First-principles data

gas-phase reaction PdI → Pd + I / r2SCAN-D4//PBE0-D3(BJ) (remark: not checked against measurements) / ΔH_diss(298 K) of the bond: 224.9 kJ/mol
gas-phase reaction SbCl3(C2H4) → SbCl3 + C2H4 / PBE0-D3(BJ) (remark: not checked against measurements; a ligand is only loosely held) / ΔH_diss(298 K) of the bond: 16.5 kJ/mol / reaction entropy at 298 K and 1 bar: 113 J/(mol K)
gas-phase reaction FeBr → Fe + Br / PBE0-D3(BJ) (remark: a ground state's spin is unsure) / ΔH_diss(298 K) of the bond: 287.9 kJ/mol / reaction entropy at 298 K and 1 bar: 95 J/(mol K)
gas-phase reaction Hf(MeCp)(NH2)3 → Hf(MeCp)(NH2)2 + NH2 / ωB97M-V//PBE0-D3(BJ) (remark: not checked against measurements) / ΔH_diss(298 K) of the bond: 428.3 kJ/mol / ΔG_rxn at 298 K and 1 bar: 376 kJ/mol / ΔG_rxn at 500 K and 1 bar: 342 kJ/mol / ΔG_rxn at 700 K and 1 bar: 309 kJ/mol
gas-phase reaction Sn(CF3)4 → Sn(CF3)3 + CF3 / CCSD(T)//PBE0-D3(BJ) / ΔH_diss(298 K) of the bond: 257.5 kJ/mol
gas-phase reaction Co(CO)2(NO)(py) → Co(CO)2(NO) + pyridine, py: pyridine / PBE0-D3(BJ) (remark: this method missed its lab check) / ΔH_diss(298 K) of the bond: 109.1 kJ/mol / reaction entropy at 298 K and 1 bar: 170 J/(mol K)
gas-phase reaction LaCl2(NEt2) → LaCl2 + NEt2 / CCSD(T)//PBE0-D3(BJ) (remark: not checked against measurements) / ΔH_diss(298 K) of the bond: 368.6 kJ/mol
gas-phase reaction SnHMe3 → SnMe3 + H / r2SCAN-D4//PBE0-D3(BJ) / ΔH_diss(298 K) of the bond: 307.9 kJ/mol
the gas-phase reaction Sb(tBu)Cl2 → SbCl2 + tBu / r2SCAN-D4//PBE0-D3(BJ) / ΔH_diss(298 K) of the bond: 191.8 kJ/mol
gas-phase reaction SnF4(OH2) → SnF4 + H2O / ωB97M(2)//PBE0-D3(BJ) (remark: not checked against measurements) / ΔH_diss(298 K) of the bond: 68.4 kJ/mol
gas-phase reaction Cu(iPr-fmd) → Cu + iPr-fmd, iPr-fmd: N,N'-diisopropylformamidinato / ωB97M(2)//PBE0-D3(BJ) (remark: not checked against measurements) / ΔH_diss(298 K) of the bond: 282.3 kJ/mol
gas-phase reaction AsMe2(SH) → AsMe2 + SH / ωB97M(2)//PBE0-D3(BJ) (remark: not checked against measurements) / ΔH_diss(298 K) of the bond: 275.2 kJ/mol
gas-phase reaction Zr(tBu)(NMe2)3 → Zr(NMe2)3 + tBu / ωB97M-V//PBE0-D3(BJ) (remark: not checked against measurements) / ΔH_diss(298 K) of the bond: 262.8 kJ/mol / ΔG_rxn at 298 K and 1 bar: 202 kJ/mol / ΔG_rxn at 500 K and 1 bar: 161 kJ/mol / ΔG_rxn at 700 K and 1 bar: 120 kJ/mol
the gas-phase reaction ZrCp2(OtBu)2 → ZrCp2(OtBu) + OtBu / PBE0-D3(BJ) (remark: not checked against measurements) / ΔH_diss(298 K) of the bond: 379.1 kJ/mol / reaction entropy at 298 K and 1 bar: 205 J/(mol K)
gas-phase reaction In(allyl)3 → In(allyl)2 + allyl / PBE0-D3(BJ) (remark: not checked against measurements) / ΔH_diss(298 K) of the bond: 169.7 kJ/mol / reaction entropy at 298 K and 1 bar: 180 J/(mol K)
the gas-phase reaction SbH2(OtBu) → SbH2 + OtBu / ωB97M-V//PBE0-D3(BJ) (remark: not checked against measurements) / ΔH_diss(298 K) of the bond: 265.0 kJ/mol / ΔG_rxn at 298 K and 1 bar: 216 kJ/mol / ΔG_rxn at 500 K and 1 bar: 181 kJ/mol / ΔG_rxn at 700 K and 1 bar: 147 kJ/mol